Calculated properties

At the r2SCAN level, oxygen interstitial near the heterointerface of an amorphous HfO2 film on amorphous Al2O3 (depth 3.2 Å in a-HfO2 from interface 2, q = +2: 1 Al, 1 Hf and 1 O neighbours, q = -2: 1 Al and 2 Hf neighbours) (remark: one site in one model; one charge is only metastable; the glass itself may hold the carrier; includes a wider rearrangement of the stack; not converged with the cell's size; its depth differs with its charge; the same calculation in HSE06 missed its lab check) shows a transition level above valence band of amorphous HfO2 (+2/+1) of -0.24 eV.
According to HSE06, V_O + H near the interface of a-HfO2 on a-SiO2 (model 2) (at a depth of 0.3 Å in amorphous HfO2 from interface 1) (remark: one site in one model; a metastable level; this method missed its lab check) has a transition level above valence band of amorphous HfO2 (0/-1) of 3.83 eV.